Computed values

DFT-HSE06 predicts that MgBeGe2As3P in P1 (remark: doubtful: it includes the strain energy of another functional's geometry) has an energy of mixing from MgBeGe2P4 and MgBeGe2As4 in the I-4 structure of 2.635 meV/atom.